Calculated properties

At the HSE06 on r²SCAN+rVV10 geometries level, hexagonal MoSe2 (2H, P63/mmc) with 6.25% I occupancy of the Se site (2.0×10²¹ I atoms/cm³) (bulk layered crystal, periodic array of neutral dopants, at the undoped r2SCAN+rVV10 lattice, no spin-orbit coupling) (remark: not checked against measurements; unreliable, as the coarse k-mesh may polarize the carriers falsely; its carriers are neither clearly free nor bound) shows a minority-spin VBM minus majority-spin VBM of 0.116 eV.
According to HSE06 on r²SCAN+rVV10 geometries, 2H-MoSe2 (P63/mmc) with Ta on 12.5% of the Mo sites (2.0×10²¹ cm⁻³) (bulk layered crystal, periodic array of neutral dopants, at the undoped r2SCAN+rVV10 lattice, no spin-orbit coupling) (remark: not checked against measurements; unreliable, as the coarse k-mesh may polarize the carriers falsely) has a minority-spin VBM minus majority-spin VBM of 0.148 eV and a conduction band edge spin splitting (minority minus majority) of 0.022 eV.